Relaxed structures from a DFT study of SiH3N(CH3)2 adsorbed on Si-terminated CoSi2(111) precovered with 0.7 iPr-dad per nm²

They can include metastable forms and reference structures, such as a clean host or a free molecule. Learned potentials proposed many of the starting structures, and made any amorphous part.

A slab (C10Co48H25N3Si97), relaxed in rev-vdW-DF2 with the first 72 atoms held:
183
Lattice="13.1029 0 0 -6.5515 11.3475 0 0 0 27.5" pbc="T T F"
Si 4.368 0 6
Si 10.919 0 6
Si 1.092 1.891 6
Si 7.643 1.891 6
Si -2.184 3.783 6
Si 4.368 3.783 6
Si 1.092 5.674 6
Si 7.643 5.674 6
Si -2.184 7.565 6
Si 4.368 7.565 6
Si -5.46 9.456 6
Si 1.092 9.456 6
Co 2.184 0 6.772
Co 8.735 0 6.772
Co -1.092 1.891 6.772
Co 5.46 1.891 6.772
Co 2.184 3.783 6.772
Co 8.735 3.783 6.772
Co -1.092 5.674 6.772
Co 5.459 5.674 6.772
Co -4.368 7.565 6.772
Co 2.184 7.565 6.772
Co -1.092 9.456 6.772
Co 5.459 9.456 6.772
Si 0 0 7.544
Si 6.551 0 7.544
Si 3.276 1.891 7.544
Si 9.827 1.891 7.544
Si 0 3.783 7.544
Si 6.551 3.783 7.544
Si -3.276 5.674 7.544
Si 3.276 5.674 7.544
Si 0 7.565 7.544
Si 6.551 7.565 7.544
Si -3.276 9.456 7.544
Si 3.276 9.456 7.544
Si 2.184 0 9.088
Si 8.735 0 9.088
Si -1.092 1.891 9.088
Si 5.46 1.891 9.088
Si 2.184 3.783 9.088
Si 8.735 3.783 9.088
Si -1.092 5.674 9.088
Si 5.459 5.674 9.088
Si -4.368 7.565 9.088
Si 2.184 7.565 9.088
Si -1.092 9.456 9.088
Si 5.459 9.456 9.088
Co 0 0 9.861
Co 6.551 0 9.861
Co 3.276 1.891 9.861
Co 9.827 1.891 9.861
Co 0 3.783 9.861
Co 6.551 3.783 9.861
Co -3.276 5.674 9.861
Co 3.276 5.674 9.861
Co 0 7.565 9.861
Co 6.551 7.565 9.861
Co -3.276 9.456 9.861
Co 3.276 9.456 9.861
Si 4.368 0 10.633
Si 10.919 0 10.633
Si 1.092 1.891 10.633
Si 7.643 1.891 10.633
Si -2.184 3.783 10.633
Si 4.368 3.783 10.633
Si 1.092 5.674 10.633
Si 7.643 5.674 10.633
Si -2.184 7.565 10.633
Si 4.368 7.565 10.633
Si -5.46 9.456 10.633
Si 1.092 9.456 10.633
Si 0 0.003 12.179
Si 6.564 0.018 12.188
Si 3.274 1.893 12.182
Si 9.824 1.899 12.18
Si -0.02 3.783 12.188
Si 6.554 3.782 12.185
Si 3.273 5.673 12.18
Si 9.823 5.665 12.178
Si 6.562 7.544 12.19
Si -0.003 7.563 12.181
Si 3.276 9.448 12.181
Si -3.273 9.459 12.183
Co 4.374 0.005 12.932
Co 10.916 -0.001 12.923
Co 1.088 1.895 12.93
Co 4.365 3.783 12.931
Co 1.087 5.673 12.942
Co -2.186 7.562 12.938
Co 4.374 7.559 12.939
Co -5.461 9.459 12.923
Co 1.09 9.452 12.924
Co 7.657 1.917 12.973
Co 10.896 3.783 12.991
Co 7.654 5.646 12.967
Si 2.185 0.002 13.704
Si 8.738 -0.001 13.693
Si 5.461 1.898 13.708
Si 12.006 1.887 13.693
Si 2.181 3.783 13.703
Si -1.098 5.678 13.69
Si 5.455 5.666 13.713
Si 2.187 7.561 13.711
Si 8.736 7.559 13.694
Si 5.465 9.449 13.695
Si -1.088 9.459 13.701
Si 8.737 3.79 13.829
Si 4.369 0.007 15.238
Si 1.094 1.888 15.239
Si 4.351 3.791 15.243
Si 1.104 9.443 15.232
Si -5.462 9.469 15.23
Si 4.388 11.302 15.217
Si 7.662 1.899 15.285
Si 10.897 3.788 15.318
Si 1.113 5.674 15.258
Si 7.651 5.654 15.295
Si -2.194 7.575 15.257
Si 4.37 7.568 15.258
Co 2.181 0.007 16.012
Co 5.465 1.892 16.004
Co 11.999 1.87 15.98
Co 2.189 3.786 16.007
Co -1.084 5.687 15.959
Co 5.439 5.683 16.016
Co 2.205 7.543 16.021
Co 8.727 7.577 15.978
Co -1.091 9.463 16.002
Co 5.471 9.452 15.996
Co 2.188 11.333 15.986
Co 8.745 3.801 16.247
Si 0.01 3.766 16.629
Si 6.474 3.804 16.643
Si 0.023 7.592 16.63
Si 9.861 1.788 16.683
Si 3.281 1.887 16.665
Si 6.562 7.571 16.664
Si -3.281 9.472 16.651
Si 3.277 9.454 16.674
Si 0.001 11.336 16.664
Si 6.552 11.342 16.69
Si 3.285 5.657 16.824
Si -3.307 5.764 16.8
N 9.363 2.835 18.091
H 7.506 1.908 18.324
N -2.832 5.742 18.527
H -2.827 7.812 18.557
C 10.473 3.32 18.866
H 4.554 3.861 18.889
H 1.174 5.275 18.891
N 3.274 5.562 18.901
H 4.39 8.026 18.858
C 8.282 2.301 19.002
H 2.814 3.499 19.078
C -2.311 4.608 19.113
H 1.697 6.966 19.147
H 7.359 4.263 19.218
H 9.259 0.368 19.259
C -2.807 7.003 19.308
H 11.069 2.555 19.371
C 3.62 4.189 19.367
C 1.914 5.918 19.396
H 5.832 6.087 19.533
H -0.645 7.045 19.534
H 8.136 7.051 19.5
Si 4.501 6.734 19.579
C 7.679 3.417 19.846
H -1.492 4.763 19.824
C 8.773 1.142 19.872
C -4.08 7.117 20.148
C -1.546 7.2 20.145
H 7.907 0.678 20.369
H 6.801 3.035 20.39
H 3.738 4.181 20.465
H 1.856 5.767 20.485
H -1.527 8.236 20.514
H 8.407 3.794 20.581
H 9.47 1.479 20.654
H -4.107 8.083 20.675
H 8.976 6.307 20.894
H -1.509 6.534 21.022
H 4.077 6.889 21.006

A slab (C10Co48H25N3Si97), relaxed in rev-vdW-DF2 with the first 72 atoms held:
183
Lattice="13.1029 0 0 -6.5515 11.3475 0 0 0 27.5" pbc="T T F"
Si 4.368 0 6
Si 10.919 0 6
Si 1.092 1.891 6
Si 7.643 1.891 6
Si -2.184 3.783 6
Si 4.368 3.783 6
Si 1.092 5.674 6
Si 7.643 5.674 6
Si -2.184 7.565 6
Si 4.368 7.565 6
Si -5.46 9.456 6
Si 1.092 9.456 6
Co 2.184 0 6.772
Co 8.735 0 6.772
Co -1.092 1.891 6.772
Co 5.46 1.891 6.772
Co 2.184 3.783 6.772
Co 8.735 3.783 6.772
Co -1.092 5.674 6.772
Co 5.459 5.674 6.772
Co -4.368 7.565 6.772
Co 2.184 7.565 6.772
Co -1.092 9.456 6.772
Co 5.459 9.456 6.772
Si 0 0 7.544
Si 6.551 0 7.544
Si 3.276 1.891 7.544
Si 9.827 1.891 7.544
Si 0 3.783 7.544
Si 6.551 3.783 7.544
Si -3.276 5.674 7.544
Si 3.276 5.674 7.544
Si 0 7.565 7.544
Si 6.551 7.565 7.544
Si -3.276 9.456 7.544
Si 3.276 9.456 7.544
Si 2.184 0 9.088
Si 8.735 0 9.088
Si -1.092 1.891 9.088
Si 5.46 1.891 9.088
Si 2.184 3.783 9.088
Si 8.735 3.783 9.088
Si -1.092 5.674 9.088
Si 5.459 5.674 9.088
Si -4.368 7.565 9.088
Si 2.184 7.565 9.088
Si -1.092 9.456 9.088
Si 5.459 9.456 9.088
Co 0 0 9.861
Co 6.551 0 9.861
Co 3.276 1.891 9.861
Co 9.827 1.891 9.861
Co 0 3.783 9.861
Co 6.551 3.783 9.861
Co -3.276 5.674 9.861
Co 3.276 5.674 9.861
Co 0 7.565 9.861
Co 6.551 7.565 9.861
Co -3.276 9.456 9.861
Co 3.276 9.456 9.861
Si 4.368 0 10.633
Si 10.919 0 10.633
Si 1.092 1.891 10.633
Si 7.643 1.891 10.633
Si -2.184 3.783 10.633
Si 4.368 3.783 10.633
Si 1.092 5.674 10.633
Si 7.643 5.674 10.633
Si -2.184 7.565 10.633
Si 4.368 7.565 10.633
Si -5.46 9.456 10.633
Si 1.092 9.456 10.633
Si 3.29 1.914 12.185
Si 9.837 1.87 12.187
Si -0.001 3.783 12.177
Si 6.55 3.778 12.182
Si 3.292 5.689 12.185
Si 9.806 5.675 12.185
Si -0.005 7.568 12.179
Si 6.544 7.567 12.18
Si 3.289 9.442 12.188
Si -3.292 9.46 12.188
Si -0.005 11.345 12.177
Si 6.55 11.343 12.184
Co 4.363 0.008 12.934
Co 1.095 1.892 12.915
Co 7.646 1.882 12.926
Co 10.916 3.784 12.923
Co 1.094 5.675 12.921
Co -2.189 7.565 12.922
Co 1.092 9.458 12.924
Co 4.386 3.807 12.967
Co 7.611 5.672 12.951
Co 4.392 7.568 13.006
Co 7.619 9.455 12.96
Co 4.38 11.322 12.959
Si 2.182 0.006 13.703
Si -1.09 1.89 13.699
Si 5.466 1.89 13.716
Si 2.191 3.789 13.689
Si 8.733 3.774 13.685
Si -1.1 5.677 13.699
Si 2.182 7.564 13.685
Si 8.727 7.564 13.699
Si -1.096 9.46 13.697
Si 2.182 11.336 13.708
Si 5.462 5.678 13.82
Si 5.461 9.458 13.812
Si 1.089 1.909 15.214
Si 7.652 1.879 15.234
Si -2.175 3.795 15.228
Si 1.044 5.667 15.214
Si -2.179 7.564 15.23
Si 1.071 9.465 15.234
Si 4.374 0.003 15.251
Si 4.377 3.79 15.28
Si 7.642 5.648 15.255
Si 4.393 7.565 15.318
Si 7.641 9.449 15.27
Si 4.374 11.335 15.273
Co 8.716 0.005 16.019
Co -1.101 1.907 15.998
Co 5.475 1.874 16.021
Co 2.178 3.783 15.982
Co 8.755 3.78 15.974
Co -1.106 5.675 16.013
Co -4.359 7.556 15.992
Co 2.184 7.551 15.963
Co -1.088 9.463 15.999
Co -4.375 11.346 15.999
Co 5.482 5.689 16.235
Co 5.469 9.478 16.21
Si 0.026 0.101 16.648
Si 3.262 1.884 16.649
Si 6.614 3.72 16.641
Si 0.004 7.56 16.648
Si -3.256 9.453 16.649
Si 3.194 9.468 16.641
Si 9.828 1.901 16.663
Si 0.004 3.783 16.694
Si 3.178 5.654 16.663
Si 9.825 5.674 16.696
Si 6.658 7.523 16.733
Si 0.004 11.33 16.824
N 4.343 5.766 18.082
N 6.029 8.473 18.145
H 4.512 3.708 18.347
H -5.31 9.566 18.345
H 7.762 2.291 18.838
C 4.144 6.974 18.82
C 4.865 8.108 18.846
H 1.228 9.489 18.904
H -2.11 11 18.905
N -0.001 11.226 18.914
C 4.434 4.583 19.014
C 7.037 9.154 19.034
H 5.009 1.326 19.148
H -0.524 9.177 19.074
H 6.593 4.795 19.247
H 5.791 10.948 19.227
H 2.27 4.426 19.253
H 8.189 7.333 19.345
C 5.2 0.276 19.406
H 3.246 6.981 19.447
C 0.298 9.841 19.376
H 4.474 8.895 19.499
H 9.13 0.308 19.55
Si 7.822 1.007 19.577
C 6.45 10.312 19.84
C 3.18 4.401 19.872
C 5.692 4.677 19.87
C 7.716 8.129 19.94
H -5.827 10.944 20.2
H 3.222 3.413 20.358
H 5.136 0.135 20.497
H 5.805 3.763 20.473
H -4.602 8.622 20.535
H 0.405 9.822 20.475
H 5.633 5.534 20.558
H 6.992 7.675 20.635
H 3.103 5.156 20.668
H 5.888 9.965 20.721
H 7.4 1.206 21.002

A slab (C10Co48H25N3Si97), relaxed in rev-vdW-DF2 with the first 72 atoms held:
183
Lattice="13.1029 0 0 -6.5515 11.3475 0 0 0 27.5" pbc="T T F"
Si 4.368 0 6
Si 10.919 0 6
Si 1.092 1.891 6
Si 7.643 1.891 6
Si -2.184 3.783 6
Si 4.368 3.783 6
Si 1.092 5.674 6
Si 7.643 5.674 6
Si -2.184 7.565 6
Si 4.368 7.565 6
Si -5.46 9.456 6
Si 1.092 9.456 6
Co 2.184 0 6.772
Co 8.735 0 6.772
Co -1.092 1.891 6.772
Co 5.46 1.891 6.772
Co 2.184 3.783 6.772
Co 8.735 3.783 6.772
Co -1.092 5.674 6.772
Co 5.459 5.674 6.772
Co -4.368 7.565 6.772
Co 2.184 7.565 6.772
Co -1.092 9.456 6.772
Co 5.459 9.456 6.772
Si 0 0 7.544
Si 6.551 0 7.544
Si 3.276 1.891 7.544
Si 9.827 1.891 7.544
Si 0 3.783 7.544
Si 6.551 3.783 7.544
Si -3.276 5.674 7.544
Si 3.276 5.674 7.544
Si 0 7.565 7.544
Si 6.551 7.565 7.544
Si -3.276 9.456 7.544
Si 3.276 9.456 7.544
Si 2.184 0 9.088
Si 8.735 0 9.088
Si -1.092 1.891 9.088
Si 5.46 1.891 9.088
Si 2.184 3.783 9.088
Si 8.735 3.783 9.088
Si -1.092 5.674 9.088
Si 5.459 5.674 9.088
Si -4.368 7.565 9.088
Si 2.184 7.565 9.088
Si -1.092 9.456 9.088
Si 5.459 9.456 9.088
Co 0 0 9.861
Co 6.551 0 9.861
Co 3.276 1.891 9.861
Co 9.827 1.891 9.861
Co 0 3.783 9.861
Co 6.551 3.783 9.861
Co -3.276 5.674 9.861
Co 3.276 5.674 9.861
Co 0 7.565 9.861
Co 6.551 7.565 9.861
Co -3.276 9.456 9.861
Co 3.276 9.456 9.861
Si 4.368 0 10.633
Si 10.919 0 10.633
Si 1.092 1.891 10.633
Si 7.643 1.891 10.633
Si -2.184 3.783 10.633
Si 4.368 3.783 10.633
Si 1.092 5.674 10.633
Si 7.643 5.674 10.633
Si -2.184 7.565 10.633
Si 4.368 7.565 10.633
Si -5.46 9.456 10.633
Si 1.092 9.456 10.633
Si 13.083 0.004 12.189
Si 3.255 1.89 12.186
Si 9.828 1.884 12.179
Si -0.003 3.78 12.183
Si 6.562 3.765 12.186
Si -3.267 5.663 12.188
Si 3.279 5.671 12.177
Si 0.012 7.588 12.185
Si 6.555 7.561 12.178
Si -3.275 9.452 12.178
Si 3.279 9.476 12.185
Si -0.003 11.344 12.182
Co 4.373 3.778 12.928
Co 1.094 5.677 12.913
Co 7.645 5.671 12.925
Co -2.176 7.566 12.934
Co 4.368 7.566 12.923
Co -5.459 9.454 12.923
Co -2.191 11.345 12.926
Co 10.907 0.021 13.004
Co 1.064 1.891 12.956
Co 7.654 1.863 12.954
Co 10.928 3.76 12.953
Co 1.103 9.485 12.968
Si 5.452 1.883 13.697
Si 2.183 3.784 13.699
Si 8.737 3.775 13.697
Si -1.085 5.674 13.692
Si 5.466 5.667 13.705
Si -4.363 7.563 13.704
Si 2.186 7.574 13.69
Si -1.097 9.461 13.718
Si 5.459 9.453 13.683
Si -4.377 11.34 13.697
Si 8.736 0.004 13.819
Si -1.092 1.893 13.803
Si 4.376 3.794 15.237
Si 1.111 5.679 15.212
Si 7.638 5.684 15.234
Si 4.388 7.518 15.219
Si -5.443 9.438 15.234
Si -2.201 11.346 15.235
Si 10.901 0.021 15.313
Si 1.078 1.899 15.267
Si 7.616 1.877 15.259
Si 10.912 3.777 15.259
Si -2.183 7.57 15.251
Si 1.091 9.466 15.282
Co 5.442 1.902 15.995
Co 2.205 3.782 15.999
Co 8.72 3.787 15.989
Co -1.087 5.663 15.981
Co 5.47 5.665 16.022
Co -4.359 7.575 16.016
Co 2.186 7.559 15.984
Co 5.446 9.448 15.961
Co -1.117 9.455 16.026
Co -4.362 11.338 15.997
Co 8.737 0.026 16.235
Co -1.085 1.916 16.196
Si 6.467 0.02 16.643
Si 0.074 3.856 16.643
Si 9.821 5.683 16.628
Si -6.511 11.294 16.605
Si 3.274 1.888 16.682
Si 9.734 1.963 16.728
Si 6.553 3.781 16.701
Si 3.275 5.678 16.696
Si -0.001 7.549 16.655
Si 6.551 7.571 16.674
Si 3.307 9.362 16.661
Si -3.299 9.457 16.823
N 10.867 1.902 18.143
N 2.833 10.428 18.08
H -2.175 3.975 18.337
H 0.964 9.553 18.373
C 11.148 0.711 18.838
C 3.987 10.861 18.807
H 3.874 0.13 18.937
H -1.789 7.327 18.855
H 7.585 9.164 18.898
N -3.414 9.487 18.916
C 10.949 3.117 19.028
C 1.774 9.919 19.027
H -5.009 10.871 19.066
H 0.023 2.946 19.224
H 2.72 7.964 19.249
H -1.434 10.216 19.151
H 7.413 0.538 19.28
H 8.795 3.202 19.336
C -4.788 9.838 19.371
H 4.452 10.086 19.425
C -2.456 10.512 19.42
H 12.028 0.771 19.486
H 8.923 6.977 19.538
Si -2.978 7.844 19.579
C -0.859 3.193 19.836
C 9.72 3.194 19.932
C 2.251 8.737 19.875
C 1.253 11.059 19.895
H -0.729 4.225 20.197
H 1.378 8.279 20.367
H 8.606 0.109 20.536
H 9.751 4.123 20.524
H -4.858 9.754 20.47
H -2.547 10.615 20.513
H 0.446 10.696 20.549
H 9.69 2.344 20.631
H -0.877 2.532 20.716
H 2.952 9.043 20.666
H -2.626 8.129 21.008

A slab (C10Co48H25N3Si97), relaxed in rev-vdW-DF2 with the first 72 atoms held:
183
Lattice="13.1029 0 0 -6.5515 11.3475 0 0 0 27.5" pbc="T T F"
Si 4.368 0 6
Si 10.919 0 6
Si 1.092 1.891 6
Si 7.643 1.891 6
Si -2.184 3.783 6
Si 4.368 3.783 6
Si 1.092 5.674 6
Si 7.643 5.674 6
Si -2.184 7.565 6
Si 4.368 7.565 6
Si -5.46 9.456 6
Si 1.092 9.456 6
Co 2.184 0 6.772
Co 8.735 0 6.772
Co -1.092 1.891 6.772
Co 5.46 1.891 6.772
Co 2.184 3.783 6.772
Co 8.735 3.783 6.772
Co -1.092 5.674 6.772
Co 5.459 5.674 6.772
Co -4.368 7.565 6.772
Co 2.184 7.565 6.772
Co -1.092 9.456 6.772
Co 5.459 9.456 6.772
Si 0 0 7.544
Si 6.551 0 7.544
Si 3.276 1.891 7.544
Si 9.827 1.891 7.544
Si 0 3.783 7.544
Si 6.551 3.783 7.544
Si -3.276 5.674 7.544
Si 3.276 5.674 7.544
Si 0 7.565 7.544
Si 6.551 7.565 7.544
Si -3.276 9.456 7.544
Si 3.276 9.456 7.544
Si 2.184 0 9.088
Si 8.735 0 9.088
Si -1.092 1.891 9.088
Si 5.46 1.891 9.088
Si 2.184 3.783 9.088
Si 8.735 3.783 9.088
Si -1.092 5.674 9.088
Si 5.459 5.674 9.088
Si -4.368 7.565 9.088
Si 2.184 7.565 9.088
Si -1.092 9.456 9.088
Si 5.459 9.456 9.088
Co 0 0 9.861
Co 6.551 0 9.861
Co 3.276 1.891 9.861
Co 9.827 1.891 9.861
Co 0 3.783 9.861
Co 6.551 3.783 9.861
Co -3.276 5.674 9.861
Co 3.276 5.674 9.861
Co 0 7.565 9.861
Co 6.551 7.565 9.861
Co -3.276 9.456 9.861
Co 3.276 9.456 9.861
Si 4.368 0 10.633
Si 10.919 0 10.633
Si 1.092 1.891 10.633
Si 7.643 1.891 10.633
Si -2.184 3.783 10.633
Si 4.368 3.783 10.633
Si 1.092 5.674 10.633
Si 7.643 5.674 10.633
Si -2.184 7.565 10.633
Si 4.368 7.565 10.633
Si -5.46 9.456 10.633
Si 1.092 9.456 10.633
Si 6.553 0.002 12.181
Si 13.079 0.002 12.186
Si 3.275 1.893 12.183
Si 9.805 1.888 12.189
Si 0.002 3.786 12.18
Si 6.556 3.758 12.184
Si -3.27 5.675 12.177
Si 3.287 5.651 12.186
Si 0.013 7.577 12.187
Si 6.551 7.567 12.179
Si -3.265 9.473 12.185
Si 3.269 9.46 12.184
Co 1.085 1.892 12.924
Co -2.182 3.783 12.921
Co 1.1 5.673 12.933
Co 7.644 5.669 12.916
Co -2.178 7.568 12.924
Co 4.365 7.562 12.914
Co -5.457 9.461 12.926
Co 4.38 0.026 12.957
Co 10.888 0.003 12.959
Co 7.631 1.868 13.003
Co 4.382 3.754 12.968
Co 1.099 9.478 12.962
Si 2.177 0.007 13.699
Si 12 1.894 13.706
Si 2.185 3.777 13.712
Si 8.736 3.783 13.689
Si -1.088 5.677 13.707
Si 5.464 5.667 13.686
Si -4.361 7.57 13.691
Si 2.188 7.564 13.705
Si -1.091 9.463 13.709
Si 5.455 9.455 13.695
Si 5.464 1.885 13.823
Si 2.181 11.345 13.813
Si 1.079 1.893 15.225
Si -2.172 3.795 15.225
Si 1.092 5.669 15.242
Si 7.666 5.71 15.211
Si -2.186 7.554 15.234
Si 4.381 7.557 15.215
Si -5.454 9.445 15.234
Si 4.341 0.012 15.262
Si 10.898 0.001 15.274
Si 7.631 1.869 15.316
Si 4.381 3.77 15.282
Si 1.08 9.458 15.272
Co -1.084 1.892 16.011
Co 2.184 3.781 16.014
Co 8.726 3.785 15.97
Co -1.092 5.666 16.015
Co 5.466 5.679 15.979
Co -4.358 7.564 15.992
Co 2.182 7.567 16.004
Co -1.112 9.446 16.005
Co 5.477 9.457 15.991
Co -4.388 11.335 15.999
Co 5.464 1.858 16.239
Co 2.19 11.327 16.209
Si 3.346 9.386 16.638
Si 0.001 0 16.691
Si 3.189 1.866 16.654
Si 9.879 1.955 16.655
Si 0.001 3.78 16.709
Si 6.585 3.876 16.671
Si 3.277 5.69 16.666
Si 9.826 5.664 16.686
Si -0.012 7.546 16.671
Si 6.554 7.564 16.674
Si -3.289 9.449 16.699
Si -0.093 11.269 16.746
N 6.093 2.805 18.079
N 1.059 11.345 18.143
H 4.224 3.695 18.343
H 1.136 9.27 18.349
C 7.868 1.191 18.846
C 7.238 2.377 18.822
C 5.017 3.319 19.01
C 1.161 10.132 19.035
H 4.14 1.337 19.223
H 3.339 10.328 19.206
H 5.976 5.264 19.261
H -0.984 10.033 19.358
H 8.742 1.141 19.501
H 7.685 3.153 19.452
H 6.26 9.897 19.541
H 8.312 6.527 19.642
H -2.684 7.815 19.558
H -4.758 11.194 19.593
C 2.467 10.069 19.827
C 4.458 2.181 19.855
C 5.487 4.491 19.873
H 6.304 8.154 19.882
N -4.926 9.122 19.946
C -0.057 10.055 19.951
H -3.233 10.376 20.002
Si -4.018 7.669 20.212
H 2.609 9.039 20.186
C 6.74 9.124 20.168
C -4.309 10.409 20.228
H 4.607 4.951 20.349
H 3.583 2.533 20.421
H -0.017 9.132 20.55
H 5.211 1.814 20.57
H -0.092 10.914 20.64
H 6.171 4.178 20.675
H 2.454 10.729 20.707
H 6.472 9.329 21.227
H -4.43 10.716 21.29
H -3.778 7.372 21.671
